DFT results

Formula & Space group & Case & Functional & WF [eV] \\
\hline
magnesium silver gold antimonide (Mg4Ag3AuSb4) & I-4c2 & (001) slab & r2SCAN+rVV10 & 4.2 \\